HISS run on Pt4GeTe5 [R-3m], +2.4% biaxial strain in the (11-20) plane finished: calculated energy band gap = 0.00 eV
mBEEF run on LiZrPdTl [P-43m] finished: calculated energy band gap = 0.00 eV
HSE06 run on tetragonal K2Na2PoSe [P4/nmm, No. 129] finished: calculated energy band gap = 2.05 eV
r2SCAN run on orthorhombic In4NP2As [Pmm2, No. 25], ordered, space group Pmm2, 29% unlike pairs finished: calculated energy band gap = 0.00 eV
WC run on tetragonal Rh2MnIn [P4/mmm, No. 123], two-up, one-down spin sequence finished: calculated energy band gap = 0.00 eV
HSE06 run on monoclinic In3GaAl4SbAs7 [Pm, No. 6], (100)-plane biaxial strain: +3.6%, cell clamped out of plane finished: calculated energy band gap = 0.52 eV
PBEsol run on Ti2Sb [Pnma] finished: calculated energy band gap = 0.00 eV
WC run on Mo2RhPt [Cmmm] finished: calculated energy band gap = 0.00 eV